Calculated properties

At the DFT-PBEsol level, In5GaAs2P4 in P1 (-1% [010] uniaxial strain) shows a theoretical band gap E_g of 0.37 eV.

At the DFT-r2SCAN level, Ag3In4 in I4/mmm (+1.5% uniaxial strain along [001]) shows an average strain perpendicular to the loading direction of -0.709 %.

According to EAM (force field), NiCu4Al2 in R3m (remark: doubtful: it relaxed to a cell whose proportions differ from the given one's by over 8%) has a bulk modulus K of 79 GPa.

At the DFT (LDA) level, KTlCr2F6 in Fm-3m (+3% (001) biaxial strain) shows a net spin moment of 0.80 μB per atom.